{"compound": "the aqueous oxidation of the Si-Si bond of Si(SiH3)3-SiH3 (a cluster model of silicon) by peracetic acid with HF", "system": "3 further explicit waters, etchant at 1 mol/L, its parts already together, multistep oxidation", "method": "B3LYP-D4/C-PCM", "remark": "this method missed its lab check", "free energy difference at 25 °C between the two points that fix the ωB97M-V barrier (upper minus lower) [kJ mol⁻¹]": 111.9}
{"compound": "aqueous-phase silicon–nitrogen bond hydrolysis assisted by NH3 in silicon nitride modeled as the Si(NHSiH3)2(NH2)-NH2 cluster", "system": "microsolvated by 3 extra waters, 1 mol/L etchant, associative route", "method": "B3LYP-D4/C-PCM", "remark": "this method missed its lab check; ωB97M-V's Si-N barriers are far below those from measured etch rates", "free energy difference at 25 °C between the two points that fix the ωB97M-V barrier (upper minus lower) [kJ mol⁻¹]": 79.9}
{"compound": "cleavage of the Hf-N bond by aqueous F⁻ in the HfF3-NH2 cluster model of an oxidized Hf nitride surface", "system": "3 additional explicit waters, etchant concentration 1 mol/L, via initial coordination of the entering group to the metal", "method": "B3LYP-D4/C-PCM", "remark": "this method missed its lab check; the metal has fewer neighbors than in many solids, so may react far more easily than its film; the metal may hold too few waters; ωB97M-V's barriers on metals are below measured ones", "free energy difference at 25 °C between the two points that fix the ωB97M-V barrier (upper minus lower) [kJ mol⁻¹]": 58.8}
{"compound": "NH3-assisted aqueous-phase reaction GeH(GeH3)(OH)-GeH3 + H2O (Ge–Ge cleavage, Ge cluster model)", "system": "microsolvated by 3 extra waters, 1 mol/L etchant, associative route", "method": "B3LYP-D4/C-PCM", "remark": "this method missed its lab check; ωB97M-V's barriers for Ge and SiGe are far above those from measured etch rates", "free energy difference at 25 °C between the two points that fix the ωB97M-V barrier (upper minus lower) [kJ mol⁻¹]": 114.4}